First-principles data

With PBEsol on HSE06 geometries, we obtain for an In-on-P antisite in cubic InP in F-43m, #216 (charge -1, spin 1/2, about Cs symmetry, nucleus: P with 4 In at 2.54 to 2.57 Å, 4.32 Å from the atom with the most spin) (remark: the isotropic part lacks core polarization; in a test radical the isotropic part was over 25% off the all-electron value) an isotropic ³¹P hyperfine coupling a of 37.3 MHz and an axial ³¹P hyperfine coupling b (A∥ = a + 2b) of 11.9 MHz.
Calculations on a Ga vacancy defect adjacent to H in an interstitial position in zinc-blende GaP in F-43m, #216 (charge 0, spin 1, about C3v symmetry, nucleus: P with 4 Ga at 2.36 to 2.38 Å, 3.91 Å from the atom with the most spin, mean of 6 alike) with DD-PBE0 on HSE06 geometries (remark: the isotropic part lacks core polarization) yield an isotropic ³¹P hyperfine coupling a of 11.6 MHz and an axial ³¹P hyperfine coupling b (A∥ = a + 2b) of 8.84 MHz.